Calculated properties

HSE06 run on tetragonal Nb₃Sc₂Zn [P4/mmm] finished: lowest zone-center optical phonon frequency (negative if imaginary) = 66.58 cm⁻¹
PBEsol run on MgCaSe2 [R3m] finished: lowest zone-center optical phonon frequency (negative if imaginary) = 35.62 cm⁻¹, direction-averaged optical dielectric constant = 4.452, directionally averaged lattice thermal conductivity κ_L at 300 K = 3.741 W/(m·K), lattice contribution to the thermal conductivity normal to the c axis at 300 K = 4.367 W/(m·K), orientation-averaged phonon thermal conductivity at 300 K for isotopically pure material = 3.823 W/(m·K), directionally averaged long-wavelength refractive index = 2.110
PBEsol run on rhombohedral Al₄GaPAs₄ [R3m] finished: lowest zone-center optical phonon frequency (negative if imaginary) = 47.50 cm⁻¹
PBEsol run on MoNbCSn [P-3m1] finished: lowest zone-center optical phonon frequency (negative if imaginary) = 64.16 cm⁻¹, basal-plane resistivity due to electron-phonon scattering at 300 K = 26.34 uOhm cm, phonon-limited resistivity along the c axis at 300 K = 46.17 uOhm cm, EPC constant λ = 0.599, 300 K electron mean free path = 4.129 nm
r2SCAN run on orthorhombic TaCu₅ [Cmmm] finished: lowest zone-center optical phonon frequency (negative if imaginary) = 98.25 cm⁻¹
r2SCAN run on hexagonal SrHSI [P6₃mc], in the SrHSBr lattice finished: lowest zone-center optical phonon frequency (negative if imaginary) = 39.62 cm⁻¹
PET-OMAD-S+D3(BJ) (machine-learned potential) run on hexagonal LiBa₂AgP₂ [P6̄m2] finished: lowest zone-center optical phonon frequency (negative if imaginary) = 72.16 cm⁻¹, directionally averaged lattice thermal conductivity κ_L at 300 K = 2.884 W/(m·K), lattice contribution to the thermal conductivity normal to the c axis at 300 K = 3.202 W/(m·K), c-axis lattice thermal conductivity at 300 K = 2.248 W/(m·K), orientation-averaged phonon thermal conductivity at 300 K for isotopically pure material = 2.906 W/(m·K)
r2SCAN run on rhombohedral Ga₅P₃Sb₂ [R3m] finished: lowest zone-center optical phonon frequency (negative if imaginary) = 39.16 cm⁻¹
GFN1-xTB (tight binding) run on PbSe2 [Pa-3], +2.4% biaxial strain in the (111) plane, other dimensions held finished: lowest zone-center optical phonon frequency (negative if imaginary) = 38.89 cm⁻¹
LDA run on trigonal Ge₃SeTe₂ [P3m1], +1.2% equibiaxial strain in (0001) finished: lowest zone-center optical phonon frequency (negative if imaginary) = 59.13 cm⁻¹
PBEsol run on PdCu2Sn2 [P-6m2] finished: lowest zone-center optical phonon frequency (negative if imaginary) = 39.16 cm⁻¹
PBEsol run on orthorhombic TiPdIn [Cmcm] finished: lowest zone-center optical phonon frequency (negative if imaginary) = 97.10 cm⁻¹
HSE06 run on BeMg3Se2Te2 [Pmm2] finished: lowest zone-center optical phonon frequency (negative if imaginary) = 42.78 cm⁻¹
HSE06 run on VCuNi [P-6m2], on the lattice of VPtNi (remark: doubtful: the cells may be in different spin or electronic states, so their differences needn't come from the stated change) finished: lowest zone-center optical phonon frequency (negative if imaginary) = -228.7 cm⁻¹
r2SCAN run on Cd2Si2PSb3 [C2] finished: lowest zone-center optical phonon frequency (negative if imaginary) = 43.65 cm⁻¹
HSE06 run on Be2Mg2SeTe3 [P-4m2], on the lattice of Be2Mg2STe3 finished: lowest zone-center optical phonon frequency (negative if imaginary) = 32.81 cm⁻¹
r2SCAN run on orthorhombic Ag₂O₃ [Fdd2], -3% equibiaxial strain in (100), other strain components zero finished: lowest zone-center optical phonon frequency (negative if imaginary) = 108.7 cm⁻¹
r2SCAN run on CN [Pnnm], +0.5% biaxial strain in the (010) plane finished: lowest zone-center optical phonon frequency (negative if imaginary) = 286.8 cm⁻¹, directionally averaged lattice thermal conductivity κ_L at 300 K = 456.6 W/(m·K), orientation-averaged phonon thermal conductivity at 300 K for isotopically pure material = 466.4 W/(m·K)
PBEsol run on trigonal Zr₃C₂ [P3̄m1], -1.5% equibiaxial strain in (112̄0) finished: lowest zone-center optical phonon frequency (negative if imaginary) = 127.4 cm⁻¹
SevenNet-0 (machine-learned potential) run on orthorhombic TiPtPd₂ [Cmcm] finished: lowest zone-center optical phonon frequency (negative if imaginary) = 52.39 cm⁻¹
PBEsol run on Hg3SSe2 [I-4m2], on the lattice of Cd3SSe2 finished: lowest zone-center optical phonon frequency (negative if imaginary) = 15.47 cm⁻¹
PET-MAD-S 1.6+D3(BJ) (machine-learned potential) run on monoclinic HfZrS₂Se₂ [Cm], +3% strain along [010], no Poisson relaxation finished: lowest zone-center optical phonon frequency (negative if imaginary) = 61.43 cm⁻¹
BLYP+D3(BJ) run on BeCd3S4 [P-43m], +0.5% biaxial strain in the (001) plane finished: lowest zone-center optical phonon frequency (negative if imaginary) = 51.23 cm⁻¹, direction-averaged optical dielectric constant = 5.981, directionally averaged long-wavelength refractive index = 2.446, refractive index difference n_e − n_o = -0.009
HSE06 run on tetragonal MgPt₂In [I4/mmm], -1.5% equibiaxial strain in (001) finished: lowest zone-center optical phonon frequency (negative if imaginary) = 83.41 cm⁻¹
MACE-MPA-0+D3(BJ) (machine-learned potential) run on Hf2ZrSSe5 [Cm], +2% biaxial strain in the (001) plane finished: lowest zone-center optical phonon frequency (negative if imaginary) = 53.57 cm⁻¹
HSE06 run on CaMg2Sb2O8 [P-3] finished: lowest zone-center optical phonon frequency (negative if imaginary) = 74.44 cm⁻¹
PET-MAD-S 1.6 (machine-learned potential) run on monoclinic Hg₂Pb₂AsP₂Sb [C2] finished: lowest zone-center optical phonon frequency (negative if imaginary) = 26.37 cm⁻¹
r2SCAN run on MnP-type NiSi, +1% equibiaxial strain in (100) finished: lowest zone-center optical phonon frequency (negative if imaginary) = 154.3 cm⁻¹
r2SCAN run on KMnSe2 [I-4m2] finished: lowest zone-center optical phonon frequency (negative if imaginary) = 75.23 cm⁻¹
LDA run on As4Se3 [R-3m] (remark: doubtful: it relaxed to a cell whose proportions differ from the given one's by over 8%) finished: lowest zone-center optical phonon frequency (negative if imaginary) = 45.77 cm⁻¹
r2SCAN run on MgZn3Te4 [P-43m], -1.5% biaxial strain in the (110) plane finished: lowest zone-center optical phonon frequency (negative if imaginary) = 53.83 cm⁻¹, direction-averaged optical dielectric constant = 7.033, directionally averaged long-wavelength refractive index = 2.652
r2SCAN run on orthorhombic LuRhPtAu [Pmmm] finished: lowest zone-center optical phonon frequency (negative if imaginary) = 94.64 cm⁻¹